DFT (PBE) run on CdMnS₂ (C2/m), (001) biaxial strain, ε = +1% finished: maximum spin magnetic moment on a single atom = 4.249 Bohr magnetons, strain energy Es = 1.427 meV per atom, average in-plane normal stress (+ tensile, − compressive) = 1.262 GPa
SevenNet-0 (machine-learned potential) run on NaCrSe₂ (R3̄m) finished: formation energy from the elements = -0.84 eV per atom